## tetragonal Mn$_{3}$NiC in P-4m2, no. 115
PBE results
total magnetic moment per atom: 0.0 Bohr magnetons per atom